Computed values

r2SCAN+rVV10 predicts that CuAlI₄ [P4̄3m, No. 215] has an I EFG Vzz of 64.79 10²¹ V/m², a ηQ(I) of 0.00 and a highest ¹²⁷I NQR frequency of 323.3 MHz.

r²SCAN gives TeIBr [P2₁/c, No. 14] an I EFG Vzz of 103.64 10²¹ V/m², a ηQ(I) of 0.13 and a highest ¹²⁷I NQR frequency of 515.5 MHz.

r2SCAN+rVV10 gives CuInI4 [P-43m] an I EFG Vzz of 73.14 10²¹ V/m², a ηQ(I) of 0.00 and a highest ¹²⁷I NQR frequency of 365.0 MHz.

r²SCAN gives SnI₂Cl₆ [I4/m, No. 87] an I EFG Vzz of 193.72 10²¹ V/m², a ηQ(I) of 0.08 and a highest ¹²⁷I NQR frequency of 965.5 MHz.

r2SCAN+rVV10 gives HI [C2/c, No. 15] an I EFG Vzz of 90.02 10²¹ V/m², a ηQ(I) of 0.19 and a highest ¹²⁷I NQR frequency of 446.0 MHz.

DFT-LDA predicts that AuI₂Cl [P4̄2₁m, No. 113] (element: I) has an I EFG Vzz of 96.59 10²¹ V/m², a ηQ(I) of 0.46, a magnitude of e²Qq/h for ¹²⁷I of 1606.8 MHz and a highest ¹²⁷I NQR frequency of 464.5 MHz.

r2SCAN+D4 gives TeI₂Br [P4̄2₁m, No. 113] an I EFG Vzz of 87.24 10²¹ V/m², a ηQ(I) of 0.12 and a highest ¹²⁷I NQR frequency of 434.2 MHz.

r2SCAN+rVV10 with spin-orbit coupling predicts that AlI₂Br [C2/m, No. 12] (element: I) has an I EFG Vzz of 52.97 10²¹ V/m², a ηQ(I) of 0.03, a magnitude of e²Qq/h for ¹²⁷I of 881.1 MHz and a highest ¹²⁷I NQR frequency of 264.3 MHz.

r²SCAN gives AuIBr₂Cl₂ [P1̄, No. 2] an I EFG Vzz of 189.12 10²¹ V/m², a ηQ(I) of 0.11 and a highest ¹²⁷I NQR frequency of 941.3 MHz.

r2SCAN+rVV10 gives WI₄F₂ [C2/m, No. 12] (element: I) an I EFG Vzz of 35.58 10²¹ V/m², a ηQ(I) of 0.31, a magnitude of e²Qq/h for ¹²⁷I of 591.9 MHz and a highest ¹²⁷I NQR frequency of 174.3 MHz.

r²SCAN gives InIBr₂Cl₂ [C2/m, No. 12] an I EFG Vzz of 195.51 10²¹ V/m², a ηQ(I) of 0.08 and a highest ¹²⁷I NQR frequency of 974.3 MHz.

r2SCAN+D4 predicts that NbIO₂F₄ [C2, No. 5] has an I EFG Vzz of -201.06 10²¹ V/m², a ηQ(I) of 0.18 and a highest ¹²⁷I NQR frequency of 997.3 MHz.

r2SCAN+D4 gives BiTeI [P3m1, No. 156] an I EFG Vzz of 11.71 10²¹ V/m², a ηQ(I) of 0.00 and a highest ¹²⁷I NQR frequency of 58.40 MHz.

r²SCAN gives GaTeI [Pnnm, No. 58] an I EFG Vzz of 61.80 10²¹ V/m², a ηQ(I) of 0.09 and a highest ¹²⁷I NQR frequency of 307.9 MHz.

r2SCAN+rVV10 predicts that CsICl₂ [R3̄m, No. 166] has an I EFG Vzz of 176.03 10²¹ V/m², a ηQ(I) of 0.00 and a highest ¹²⁷I NQR frequency of 878.5 MHz.

r2SCAN+D4 gives H₅IO₃ [P2₁, No. 4] an I EFG Vzz of 194.27 10²¹ V/m², a ηQ(I) of 0.01 and a highest ¹²⁷I NQR frequency of 969.5 MHz.